## ScGe2SbTe5 in P3m1
PET-MAD-S 1.6 (machine-learned potential) results
remark: doubtful: it includes the strain energy of another functional's geometry
enthalpy of formation: -0.4 eV/atom

## Ni3Pt in #166
EAM (force field) results
cell volume per atom: 12 Å³/atom

## In3As2Sb in #156, +0.75% uniaxial strain parallel to [11-20]
PET-OMat-S (machine-learned potential) results
cell volume per atom: 32 Å³/atom

## Mg6WTeO12 in R-3, on the lattice of Mg6TeSeO12
PBE0@PBE results
theoretical minimum direct energy gap: 6.172 eV

## ordered CdSe0.5Te0.5 in #156
DFT (PBE) results
enthalpy of formation: -0.5 eV/atom

## TiCo2NiSi2 in #26, +3% uniaxial strain parallel to [100]
DFT (PBE) results
density of electronic states g(E) within roughly 0.4 eV on either side of the Fermi level: 0.711 states/eV per atom

## NaAs in P212121
DFT (PBEsol) results
remark: doubtful: the cell may not be fully relaxed
b lattice parameter: 6.177 Å
unit-cell edge length c: 10.46 Å

## HfZr2O6 in #5, +2.4% uniaxial strain parallel to [100]
PET-OMat-S (machine-learned potential) results
elastic strain energy: 1.662 meV/atom
uniaxial stress (tension positive): 0.949 GPa

## NbWCN in #25
DFT (PBE) results
density of electronic states g(E) within roughly 0.2 eV on either side of the Fermi level: 0.116 states/eV per atom

## ordered Ge0.5Sn0.5ZrO3 in #123, at 4 gigapascals
DFT (PBEsol) results
cell volume per atom: 14 Å³/atom

## ordered Ga0.75Al0.25P in #156
PBE0@PBE results
remark: doubtful: the step to a band edge, which was taken from another method's bands, may not hold here
theoretical band gap: 2.8 eV

## MoSn2S6 in #148, -1% uniaxial strain parallel to [0001]
rev-vdW-DF2 results
elastic strain energy: 0.158 meV/atom
uniaxial stress (tension positive): -0.254 GPa

## ordered Hf0.5Zr0.5Mo2 in #216, -1% uniaxial strain parallel to [001]
DFT (PBE) results
cell volume per atom: 18 Å³/atom

## ordered Ba0.5Sr0.5Au5 in #191
DFT (PBEsol) results
unit-cell edge length a: 5.634 Å
unit-cell edge length c: 9.173 Å
mass density: 14.45 g/cm3
avg. NN distance rNN: 2.880 Å

## HfTi2NbN4 in #10
DFT (PBEsol) results
shortest Ti–X distance (X in the first shell): 2.124 Å
maximum first-shell Ti–neighbour separation r_max: 2.132 Å

## double perovskite Sr2MgWO6 in #87, (001) biaxial strain, ε∥ = -3%, ε⊥ = 0
DFT (PBEsol) results
remark: doubtful
hole effective mass mh* harmonically averaged over directions: 2.034 m0